Simulation summary

With RPBE, we obtain for Hf3Zr4C2N5 (#107) an electronic DOS in a window of about ±0.4 eV centered on the Fermi energy of 0.264 states/eV per atom.

Calculations on a (010)-oriented film of ScIn2AlN4 (about 8 Å thick (on the ordered crystal's own axes), with As for the outermost N) with HSEsol yield an electron affinity (EA) of 4.2 eV.

Calculations on LaOH (#129) with vdW-DF-cx (remark: doubtful: it includes the strain energy of another functional's geometry) yield a formation enthalpy of -2.4 eV per atom.

Measurements on AgCl (Fm-3m) find a formation enthalpy of -127.1 kJ/mol, or -0.6587 eV/atom (298 K). Calculations on rocksalt AgCl (#225) with DFT (PBE) yield a formation enthalpy of -0.4 eV per atom.

With SevenNet-0 (machine-learned potential), we obtain for a (11-20)-oriented MgCdSe2 surface (#166) (3.9 Å film) a surface energy per unit area of 0.3 J m-2.

Calculations on a C-for-P substitution (C_P) (next to 1 Al, 2 B and 1 P) in AlBP2 (#12) (1 in 24) with rVV10 yield an electronic DOS in a window of about ±0.4 eV centered on the Fermi energy of 0.075 states/eV per atom.

Calculations on a two-dimensional crystal of ScGe2SbS5 (#156) (1 layer) with DFT-LDA (remark: doubtful) yield a computed band gap of 0.8 eV.

With WC, we obtain for a (110)-oriented SrCu2Sb2 surface (#129) (4.5 Å film) (remark: doubtful: it includes the strain energy of another functional's geometry) a surface energy per unit area of 0.8 J m-2.

Calculations on a (11-20)-oriented HfWN2 surface (#187) (8.8 Å film) with PET-OMAD-S (machine-learned potential) yield a surface energy per unit area of 2.4 J m-2.

Experiment gives Cr3B4 (Immm) a work function of 3.14 eV (298 K). With r2SCAN meta-GGA, we obtain for a (100)-oriented Cr3B4 surface (#71) (5.8 Å film) (remark: doubtful) a WF of 4.7 eV.

With DFT-LDA, we obtain for a two-dimensional crystal of β-GaS (2 layers) an electron affinity (EA) of 4.2 eV.

Calculations on a Ga-for-Si substitution (Ga_Si) in 3C-SiC (#216) (1 in 16) with DFT-LDA (remark: doubtful) yield a net spin magnetization integrated over the cell of 0.279 Bohr magnetons and a highest spin magnetic moment among all atomic sites of 0.033 Bohr magnetons.